Computed values

ScIn7O12 (space group C2/c, monoclinic)
functional: r²SCAN
shear modulus: 66 GPa
Young's modulus: 175 GPa

Li3Nb4O8 (space group P-3m1)
functional: r²SCAN
shear modulus: 65 GPa
Young's modulus: 163 GPa

FeNiAl2 (space group P4/mmm)
functional: r²SCAN
shear modulus: 102 GPa
Young's modulus: 245 GPa

Hf4TlGaPbN2 (space group Pmn21, orthorhombic)
functional: r²SCAN
shear modulus: 71 GPa
Young's modulus: 176 GPa

G-phase Ta6Ni16Ge7
functional: r²SCAN
shear modulus: 103 GPa
Young's modulus: 269 GPa

ThTi2O6 (space group P-31m, trigonal)
functional: r²SCAN
shear modulus: 70 GPa
Young's modulus: 188 GPa

LaOs2B2 (space group Fddd, orthorhombic)
functional: r2SCAN+rVV10
shear modulus: 67 GPa
Young's modulus: 182 GPa

antiperovskite Na3OI
functional: r²SCAN
shear modulus: 24 GPa
Young's modulus: 58 GPa

LiTlAgInSe4 (space group I-4)
functional: r2SCAN+rVV10
shear modulus: 13 GPa
Young's modulus: 34 GPa

KOH (space group P21/c, monoclinic)
functional: r²SCAN
shear modulus: 11 GPa
Young's modulus: 29 GPa

Tc2AlGe3 (space group Amm2, orthorhombic)
functional: r²SCAN
shear modulus: 114 GPa
Young's modulus: 283 GPa

La2CuGaO6 (space group R-3, rhombohedral)
functional: r²SCAN
shear modulus: 70 GPa
Young's modulus: 186 GPa

FeB-type YNi (space group Pnma, orthorhombic)
functional: r²SCAN
shear modulus: 24 GPa
Young's modulus: 65 GPa

Cu4Te2SCl (space group I-42m, tetragonal)
functional: r²SCAN
shear modulus: 17 GPa
Young's modulus: 48 GPa

Sr2PN3 (space group Cmce, orthorhombic)
functional: r2SCAN+rVV10
shear modulus: 67 GPa
Young's modulus: 168 GPa

LaYAl2O6 (space group Pmc21, orthorhombic)
functional: r²SCAN
shear modulus: 123 GPa
Young's modulus: 305 GPa

BaZnO2 (space group P3121, trigonal)
functional: r²SCAN
shear modulus: 36 GPa
Young's modulus: 97 GPa

Mn2CrSbO6 (space group R3, rhombohedral)
functional: r2SCAN+U
shear modulus: 60 GPa
Young's modulus: 160 GPa

Y2HfTe4S (space group Pnma, orthorhombic)
functional: r2SCAN+rVV10
shear modulus: 28 GPa
Young's modulus: 73 GPa

LiZr2Ta3N6 (space group P63/mcm)
functional: r²SCAN
shear modulus: 198 GPa
Young's modulus: 481 GPa

PbGa2S4 (space group Fddd, orthorhombic)
functional: r2SCAN+rVV10
shear modulus: 25 GPa
Young's modulus: 65 GPa

La2Ni2Zn (space group Immm)
functional: r²SCAN
shear modulus: 19 GPa
Young's modulus: 53 GPa

CuHf3S6 (space group P31m, trigonal)
functional: GGA-PBEsol
shear modulus: 34 GPa
Young's modulus: 85 GPa

BaIrSi (space group P4/nmm, tetragonal)
functional: r²SCAN
shear modulus: 24 GPa
Young's modulus: 58 GPa

ZrMn2Fe4Sn6 (space group Cmmm)
functional: r²SCAN
shear modulus: 68 GPa
Young's modulus: 167 GPa

GaGeH3CO3 (space group R-3)
functional: r2SCAN+D4
shear modulus: 20 GPa
Young's modulus: 50 GPa

Co3Ni4ZnGa4 (space group Pmma, orthorhombic)
functional: r²SCAN
shear modulus: 56 GPa
Young's modulus: 151 GPa

ordered K0.25Na1.75BaMgP2O8 (space group P1, triclinic)
functional: r²SCAN
shear modulus: 48 GPa
Young's modulus: 120 GPa

ZnGaIO6 (space group P321)
functional: r2SCAN+rVV10
shear modulus: 77 GPa
Young's modulus: 202 GPa

HfCu4Si2 (space group P42/mnm, tetragonal)
functional: r²SCAN
shear modulus: 71 GPa
Young's modulus: 186 GPa

LaNi2Ir3 (space group Amm2, orthorhombic)
functional: r²SCAN
shear modulus: 79 GPa
Young's modulus: 210 GPa

CeBC (space group Cmcm, orthorhombic)
functional: r²SCAN
shear modulus: 90 GPa
Young's modulus: 221 GPa